According to r²SCAN+rVV10, polar Pca2₁ orthorhombic Hf0.5Zr0.5O2 (lattice-matched to the polar phase's (101) plane under +2% biaxial strain, own minimum-energy orientation, cation disorder from a single Hf16Zr16O64 SQS) (remark: not checked against measurements) has an energy relative to the polar Pca21 film of 0.0 meV per formula unit.